With HSE06 ΔSCF on r2SCAN+rVV10 geometries, we obtain for a surface Hf atom (bonded to 4 F and 4 O; 2.3 Å below the adsorbate-free surface's top heavy atom) beside intact adsorbed H2O2 on fluorinated monoclinic HfO2(-111), with 18.3 F per nm² (coverage 0.76 per nm²) (remark: its lab check passed, but had no case like this; the surface is metastable, as it has a lower form; its calibration, in a metal, may not carry over; a bond of the surface opens; less sure for a transition metal in a compound) a Hf 4f7/2 core-level binding energy (CLBE, from the surface's pre-adsorption vacuum level, aligned to one measured peak) of 25.03 eV.
With r2SCAN ΔSCF on r2SCAN+rVV10 geometries, we obtain for a Hf atom (bonded to 4 I, and to 2 O of the surface) of intact adsorbed HfI4 on a-SiO$_2$ carrying 2.1 trimethylsilyloxy groups and 2.1 OH per square nanometre (surface coverage 0.69 nm⁻²) (remark: its lab check passed, but had no case like this; one small patch, and a learned potential made the glass; the surface is metastable, as it has a lower form; its calibration, in a metal, may not carry over; less sure for a transition metal in a compound) a Hf 4f7/2 core-level binding energy (CLBE, from the surface's pre-adsorption vacuum level, aligned to one measured peak) of 21.70 eV.